Relaxed structures from a DFT study of interstitial Ag in Zn2SnO4 (P4122)

They can include metastable forms and reference structures, such as a clean host or a free molecule. Learned potentials proposed many of the starting structures, and made any amorphous part.

A periodic cell (AgO64Sn16Zn32, charge +1), relaxed in HSE06 with forces of up to 0.29 eV/Å left:
113
Lattice="6.133 6.133 -8.6148 6.133 -6.133 -8.6148 -6.133 6.133 -8.6148" pbc="T T T"
Zn 4.756 6.118 -23.684
O 4.575 3.189 -21.631
O 4.575 6.042 -21.578
Sn 3.093 4.666 -21.547
Zn 6.167 4.795 -21.542
O 7.741 3.298 -21.406
Zn 4.582 7.667 -20.464
O 2.937 4.498 -19.491
O 6.258 1.567 -19.372
Sn 7.61 3.082 -19.361
O 6.253 4.579 -19.439
O 9.052 1.561 -19.31
O 2.92 7.676 -19.287
Zn 4.661 4.59 -18.353
O 1.496 2.589 -17.466
O 7.726 0.075 -17.261
Sn 3.091 1.329 -17.284
O 7.728 2.922 -17.323
O 1.605 9.11 -17.35
O 4.623 0.042 -17.198
O 10.697 0.054 -17.185
Zn 6.158 1.395 -17.233
Sn 9.217 1.439 -17.237
O 4.547 2.907 -17.165
O 4.541 6.229 -17.195
Sn 3.106 7.673 -17.235
O 1.539 6.42 -17.093
Ag 2.386 4.415 -16.968
O 3.219 1.579 -15.21
O 9.354 1.561 -15.179
Zn 1.297 5.758 -15.209
O 3.216 7.777 -15.16
Zn 4.78 0 -15.08
O -0.068 1.551 -15.119
O 6.079 1.565 -15.139
Sn -1.428 3.043 -15.084
Sn 4.71 3.049 -15.086
Zn 4.793 6.132 -15.063
O -0.033 7.671 -15.082
Sn -1.413 9.186 -15.059
O 3.234 -1.568 -14.964
O 6.095 -1.565 -15.017
O 6.08 4.54 -15.045
O -0.046 10.672 -15.011
O -0.183 4.601 -14.942
O 3.315 4.612 -14.917
Zn 7.707 1.535 -14.016
Zn 1.577 1.584 -14.029
Zn 1.613 7.93 -13.944
O 1.59 6.045 -13.176
O 4.562 -2.911 -13.001
O 4.616 -0.054 -12.97
O -1.594 3.164 -13.017
O 4.567 3.179 -13.017
O -1.596 6.038 -12.964
O 4.586 6.057 -12.957
O 7.737 -2.954 -12.879
Sn 3.117 -1.387 -12.904
Zn 6.163 -1.385 -12.921
O 7.739 -0.093 -12.888
O 1.615 -0.031 -12.865
Zn -0.057 4.708 -12.866
Sn 3.121 4.686 -12.898
Zn 6.145 4.726 -12.945
O 1.611 3.226 -12.824
O 7.721 3.169 -12.838
Zn -1.524 7.665 -11.863
Zn 4.568 7.684 -11.87
Zn 4.604 1.56 -11.85
Sn 7.565 -3.181 -10.857
O -3.181 4.501 -10.883
O 2.908 4.595 -10.863
O 2.971 -1.573 -10.847
O 6.269 -1.601 -10.805
Zn 1.416 0.023 -10.773
Zn 7.536 -0.009 -10.817
Sn 1.449 3.06 -10.771
Sn 7.578 3.052 -10.787
O 6.193 4.517 -10.846
O 0.105 4.582 -10.837
O 6.23 1.541 -10.724
O 0.077 1.583 -10.715
O 2.956 1.611 -10.679
Zn 1.399 6.131 -10.703
O -3.162 7.642 -10.739
Zn 4.636 -1.557 -9.671
Zn -1.541 4.574 -9.72
Zn 4.597 4.58 -9.699
O 1.579 0.081 -8.669
Zn 6.08 1.477 -8.666
O 1.606 2.941 -8.716
O -4.523 6.084 -8.712
Zn 6.146 -4.857 -8.635
O 4.564 0.089 -8.56
Zn 0.014 1.385 -8.616
Sn 3.067 1.447 -8.624
O 4.546 -3.213 -8.525
O 4.566 2.932 -8.512
O -1.541 2.965 -8.514
Zn 1.561 -1.56 -7.55
Zn -4.551 4.561 -7.517
Zn 1.583 4.578 -7.529
O 3.215 1.584 -6.561
O -0.066 1.573 -6.521
O 3.184 -1.625 -6.377
Zn 4.588 -0.007 -6.448
Sn -1.405 3.091 -6.438
O 3.236 4.533 -6.372
Zn 1.558 1.516 -5.393
Sn 3.064 -1.48 -4.321
O 1.578 -0.112 -4.286
Zn 1.383 -0.053 -2.183
O 0.057 1.487 -2.196

A periodic cell (AgO64Sn16Zn32, charge +3), relaxed in DD-RSH-CAM with forces of up to 0.16 eV/Å left:
113
Lattice="6.133 6.133 -8.6148 6.133 -6.133 -8.6148 -6.133 6.133 -8.6148" pbc="T T T"
Zn 4.778 6.178 -23.655
O 6.065 4.597 -23.623
O 4.557 3.281 -21.682
O 4.567 6.081 -21.562
Sn 3.085 4.734 -21.543
Zn 6.142 4.742 -21.498
O 7.737 3.204 -21.367
O 2.942 4.53 -19.49
O 6.26 4.562 -19.386
O 2.971 1.546 -19.267
Sn 7.684 3.153 -19.327
O 9.12 1.628 -19.232
O 2.915 7.706 -19.247
O 6.375 1.556 -19.036
Zn 4.6 4.586 -18.335
O 1.523 0.088 -17.255
O 1.673 2.941 -17.318
O 7.999 3.144 -17.32
O 1.525 6.189 -17.264
O 1.583 9.044 -17.311
Zn 0.012 1.427 -17.189
Sn 3.022 1.398 -17.187
Sn 9.307 1.572 -17.182
Sn 3.016 7.515 -17.185
O 10.691 0.13 -17.145
O 7.732 0.235 -17.13
Ag 6.229 1.52 -17.071
O 4.648 2.813 -17.082
O 4.508 6.154 -17.149
Zn 1.545 4.59 -16.121
Zn 1.538 10.703 -16.146
O 3.247 1.541 -15.167
O 6.052 1.531 -15.11
O -0.048 1.624 -15.08
O 9.381 1.675 -15.135
Zn -1.383 6.147 -15.148
Zn 4.692 6.094 -15.061
O -0.121 7.729 -15.097
O 3.157 7.698 -15.138
Sn -1.425 9.27 -15.104
O 3.197 -1.591 -14.962
O 9.335 -1.541 -14.972
Zn 4.675 -0.051 -15.039
Sn -1.392 3.113 -15.012
Sn 4.654 3.065 -14.999
O 6.046 4.517 -14.993
O 3.189 4.507 -14.939
O -0.068 4.625 -14.949
Zn 7.763 1.542 -13.95
Zn 1.508 7.695 -13.956
Zn 1.548 1.556 -13.928
O 4.551 -2.911 -12.998
O 4.528 -0.055 -12.968
O 4.521 3.19 -12.984
O -1.557 3.25 -12.966
Sn 3.055 -1.431 -12.907
Zn 6.073 -1.339 -12.898
O 7.687 -0.119 -12.881
Sn -3.08 4.638 -12.886
Zn 0.038 4.745 -12.9
Sn 3.066 4.691 -12.883
Zn 6.13 4.738 -12.894
O 4.558 6.035 -12.944
O 7.95 -3.115 -12.783
O 1.572 -0.077 -12.837
O 1.58 3.238 -12.755
O 7.718 3.184 -12.803
O 1.58 6.066 -12.799
O -1.646 6.111 -12.681
Zn -2.583 7.848 -12.583
Zn 4.547 1.546 -11.786
Zn -1.553 1.555 -11.807
O 6.241 -1.588 -10.853
O 2.987 -1.519 -10.87
Zn 7.527 -0.004 -10.751
O -3.226 4.496 -10.848
O 6.211 4.541 -10.811
O 2.916 4.586 -10.816
Zn -1.26 6.488 -10.774
O 6.248 -4.541 -10.695
Sn 7.594 -3.056 -10.74
Zn 1.413 0.055 -10.748
O 0.067 1.633 -10.669
O 6.205 1.555 -10.704
Sn 7.554 3.034 -10.742
Sn 1.42 3.119 -10.707
O 0.034 4.663 -10.743
Zn 1.631 6.17 -10.725
O 2.894 1.641 -10.625
Zn 4.611 -1.507 -9.678
Zn 4.597 4.621 -9.655
Zn -1.65 4.268 -9.629
O -1.731 6.092 -8.822
O 1.587 2.998 -8.672
O 4.53 0.131 -8.563
O 1.565 0.154 -8.609
Zn -0.052 1.347 -8.604
Zn 6.117 1.409 -8.606
Sn 3.047 1.503 -8.581
O 4.676 -3.144 -8.455
O 4.53 2.959 -8.502
O -1.613 2.805 -8.447
Zn 1.592 -1.46 -7.477
Zn 1.534 4.592 -7.457
O -0.163 1.539 -6.51
O 3.216 1.612 -6.482
Sn -1.499 3.032 -6.413
O -0.135 4.543 -6.395
O 3.272 -1.509 -6.292
Zn 1.419 1.486 -5.488
O 1.623 -0.065 -4.238
Zn -1.514 1.562 -3.221
Zn 1.335 -0.025 -2.105

A periodic cell (AgO64Sn16Zn32, charge +1), relaxed in DD-RSH-CAM:
113
Lattice="6.133 6.133 -8.6148 6.133 -6.133 -8.6148 -6.133 6.133 -8.6148" pbc="T T T"
Zn 4.747 6.119 -23.685
O 4.569 3.187 -21.641
O 4.572 6.024 -21.575
Sn 3.095 4.657 -21.545
Zn 6.171 4.78 -21.543
O 7.751 3.292 -21.399
Zn 4.588 7.662 -20.465
O 2.94 4.489 -19.5
O 6.277 1.575 -19.368
Sn 7.623 3.084 -19.365
O 6.275 4.574 -19.44
O 2.971 1.515 -19.345
O 9.057 1.571 -19.292
O 2.919 7.684 -19.275
Zn 4.676 4.596 -18.361
O 1.514 2.6 -17.482
O 1.611 9.11 -17.358
O 7.735 0.094 -17.256
Sn 3.091 1.339 -17.285
O 7.738 2.922 -17.334
O 4.616 0.06 -17.199
O 10.699 0.075 -17.185
Zn 0.019 1.303 -17.248
Zn 6.158 1.407 -17.229
Sn 9.224 1.449 -17.229
O 4.537 2.912 -17.152
O 4.532 6.241 -17.196
Sn 3.101 7.678 -17.234
O 1.542 6.429 -17.088
Ag 2.414 4.429 -16.978
O 3.221 1.586 -15.222
O 9.352 1.568 -15.184
Zn 1.277 5.749 -15.215
O 3.212 7.78 -15.171
Zn 4.77 -0.001 -15.081
O -0.085 1.561 -15.119
O 6.062 1.57 -15.139
Sn -1.441 3.041 -15.084
Sn 4.703 3.047 -15.084
Zn 4.782 6.129 -15.062
O -0.049 7.671 -15.082
Sn -1.42 9.183 -15.06
O 3.235 -1.578 -14.952
O 6.064 4.533 -15.045
O -0.061 10.663 -15.012
O -0.208 4.6 -14.937
O 3.312 4.602 -14.91
Zn 7.7 1.53 -14.015
Zn 1.572 1.575 -14.031
Zn 1.605 7.923 -13.943
O 1.591 6.027 -13.193
O 4.554 -2.914 -13.017
O 4.609 -0.073 -12.969
O -1.603 3.166 -13.026
O 4.557 3.18 -13.026
O -1.607 6.021 -12.959
O 4.575 6.039 -12.955
O 7.746 -2.955 -12.869
Sn 3.114 -1.397 -12.901
Zn 6.164 -1.399 -12.926
O 7.745 -0.112 -12.89
O 1.621 -0.048 -12.867
Zn -0.06 4.7 -12.866
Sn 3.11 4.676 -12.899
Zn 6.142 4.714 -12.94
O 1.614 3.224 -12.817
O 7.726 3.167 -12.825
Zn 4.606 1.554 -11.852
Zn -1.52 7.657 -11.86
Zn 4.578 7.674 -11.869
Sn 7.576 -3.179 -10.859
O 2.974 -1.581 -10.857
O -3.185 4.495 -10.89
O 2.909 4.595 -10.875
O 6.286 -1.608 -10.81
Zn 1.431 0.023 -10.774
Zn 7.542 -0.004 -10.829
Sn 1.461 3.068 -10.778
Sn 7.587 3.053 -10.784
O 6.21 4.513 -10.843
O 0.119 4.578 -10.836
O 0.097 1.592 -10.717
O 2.952 1.62 -10.668
O 6.242 1.551 -10.724
Zn 1.411 6.129 -10.688
Zn 4.644 -1.55 -9.672
Zn -1.538 4.58 -9.718
Zn 4.604 4.589 -9.696
O 1.585 0.099 -8.668
Zn 6.081 1.48 -8.665
O 1.614 2.944 -8.73
O -4.517 6.104 -8.708
O 4.556 0.105 -8.561
Zn 0.011 1.396 -8.618
Sn 3.068 1.457 -8.624
O 4.542 -3.208 -8.513
O 4.562 2.93 -8.5
O -1.552 2.961 -8.507
Zn 1.556 -1.555 -7.548
Zn -4.556 4.568 -7.523
Zn 1.578 4.583 -7.527
O 3.216 1.59 -6.571
O -0.083 1.577 -6.521
O 3.181 -1.63 -6.361
Zn 4.573 -0.006 -6.444
Sn -1.416 3.086 -6.445
O 3.239 4.525 -6.36
O -0.057 4.558 -6.405
Zn 1.551 1.51 -5.394
Sn 3.057 -1.488 -4.315
O 1.579 -0.129 -4.287
Zn 1.394 -0.053 -2.181
O 0.076 1.495 -2.2

A periodic cell (AgO64Sn16Zn32, charge +2, atomic moments summing to 0.9 μB), relaxed in r2SCAN:
113
Lattice="6.133 6.133 -8.6148 6.133 -6.133 -8.6148 -6.133 6.133 -8.6148" pbc="T T T"
Zn 4.77 6.111 -23.688
O 4.578 3.204 -21.615
Sn 3.084 4.695 -21.557
Zn 6.165 4.743 -21.58
O 4.589 6.062 -21.586
O 7.763 3.193 -21.507
Zn 4.586 7.648 -20.416
O 6.346 4.565 -19.563
Sn 7.689 3.011 -19.462
O 2.806 4.556 -19.52
O 9.123 1.534 -19.301
O 2.897 1.579 -19.307
O 6.236 1.589 -19.295
O 2.907 7.718 -19.283
Zn 3.401 4.69 -17.725
Ag 5.963 4.588 -17.539
O 1.539 0.061 -17.279
O 7.743 0.051 -17.282
O 1.608 3.005 -17.344
O 7.784 2.954 -17.342
O 1.675 6.103 -17.282
O 1.523 9.069 -17.308
O 10.72 0.04 -17.155
O 4.57 0.097 -17.205
Zn 6.178 1.313 -17.242
Sn 3.029 1.415 -17.243
Sn 9.243 1.422 -17.218
Zn 0.003 7.474 -17.229
Sn 3.032 7.674 -17.212
O 4.394 3.006 -17.114
O 4.48 6.252 -17.123
Zn 1.45 4.554 -16.017
O 3.195 1.555 -15.167
O 6.082 1.587 -15.19
O 6.045 4.563 -15.227
O 3.209 7.749 -15.153
Zn 4.77 -0.005 -15.115
O -0.034 1.548 -15.126
O 9.342 1.581 -15.149
O -0.037 7.671 -15.147
Sn -1.413 9.177 -15.073
O 3.236 -1.565 -15.024
Sn -1.411 3.02 -15.006
Sn 4.666 3.025 -15.037
O 3.193 4.546 -14.98
Zn -1.37 6.142 -15.022
Zn 4.714 6.194 -15.019
O -0.043 10.682 -15.011
O -0.087 4.559 -14.924
Zn 1.569 1.551 -13.997
Zn 7.692 1.561 -14.016
Zn 1.566 7.672 -14.008
O 4.591 -2.932 -13.027
Sn 3.115 -1.429 -12.957
Zn 6.157 -1.364 -12.964
O 4.596 -0.038 -13.018
O 4.597 3.217 -12.999
O 4.59 6.051 -12.994
O 7.715 -2.937 -12.887
O 1.599 -0.074 -12.908
O 7.716 -0.054 -12.908
O -1.577 3.182 -12.942
O 7.692 3.225 -12.856
Sn -3.038 4.704 -12.852
Sn 3.069 4.694 -12.9
Zn 6.141 4.743 -12.904
Zn -0.003 4.773 -12.859
O -1.558 6.092 -12.909
O 1.602 3.189 -12.827
O 1.584 6.077 -12.849
Zn 4.585 1.537 -11.847
Zn -1.543 7.727 -11.794
O 2.998 -1.593 -10.889
O 6.163 -1.574 -10.861
Zn 1.496 0.036 -10.853
Sn 7.502 -3.099 -10.836
Zn 7.464 0.007 -10.838
Sn 1.447 3.059 -10.762
Sn 7.543 3.061 -10.78
O 2.945 4.539 -10.842
O -3.228 4.553 -10.808
O 0.079 4.562 -10.795
O 6.182 4.56 -10.824
Zn 1.405 6.114 -10.752
O 6.17 -4.6 -10.707
O 0.091 1.535 -10.681
O 6.187 1.548 -10.696
O 2.948 1.56 -10.683
Zn 4.6 -1.58 -9.681
Zn -1.553 4.597 -9.695
Zn 4.587 4.561 -9.669
O 1.607 2.912 -8.693
Zn 6.122 -4.754 -8.609
O 1.593 0.032 -8.642
Sn 3.102 1.425 -8.611
Zn 0.024 1.461 -8.61
O 4.587 -3.207 -8.485
O 4.586 0.031 -8.541
O 4.573 2.912 -8.527
O -1.566 2.957 -8.541
Zn -4.572 4.588 -7.523
Zn 1.601 4.565 -7.538
Zn 1.804 -1.565 -7.416
O -0.051 1.562 -6.542
O 3.226 1.553 -6.541
Sn -1.401 3.086 -6.471
O 3.237 4.541 -6.387
O -0.034 4.583 -6.441
O 3.301 -1.572 -6.292
Zn 1.571 1.544 -5.401
O 1.556 -0.087 -4.28
Zn -1.536 1.552 -3.267
Zn 1.362 -0.016 -2.15
